crystal & case & method & remark & result \\
\hline
low-density a-InGaZnO$_{4}$ (ρ = 4.75 g/cm³) & Ga atom (bonded to 4 O; 3.79 Å from the defect) at interstitial H (charge +1; as a hydroxyl; nearest metals Ga at 2.4 Å, Ga at 2.6 Å, Zn at 2.7 Å, Zn at 2.9 Å and In at 3.2 Å) & LAK on r2SCAN geometries & such values missed their lab check; a learned potential made the glass; the sign means little, as η is near 1 & quadrupole coupling C_Q of ⁷¹Ga 17.7 MHz \\
LaF$_{3}$(0001) facet & reaction LaH3* → La vacancy + LaH3(g) at a top La atom (originally bonded to 9 F), 1.33 nm² slab cell & RPBE//r2SCAN+rVV10 & not checked against measurements & desorption energy of the etch product 4.41 eV \\
atomic O adsorbed on fluorinated bixbyite In2O3(111), with 3.4 bridging F per nm² & areal density of adsorbates: 0.56 nm⁻² & ωB97M-V//r2SCAN+rVV10 & not checked against measurements; a bond of the surface opens & adsorption energy (negative if bound) -2.00 eV; adsorption energy (against half a free O2 molecule) 0.67 eV \\
a-Si$_{3}$N$_{4}$ with an areal density of 4.3 per nm² for NH$_{2}$ and 4.3 per nm² for NH & reaction N-H* + Hf(NO3)4 → N-Hf(NO3)3* + HNO3 at a full inhibitor layer of acetylacetone (enol) (bound by Hacac + NH2* → C5H7O2* + NH3; 3.4 per nm²), lateral cell area 1.16 nm², under 10 Pa of gas & transition-state theory on r2SCAN+rVV10 & not checked against measurements; from a constrained structure, not a true saddle; its edge-sharing tetrahedra may be unusually reactive; one patch of a glass that a learned potential made; the slab has a lower form; with estimated vibrations & log10 of the prefactor of the reaction from the adsorbed state in s⁻¹ (250 °C) 13.1; log10 of the rate constant of the reaction from the adsorbed state in s⁻¹ (250 °C) -36.1 \\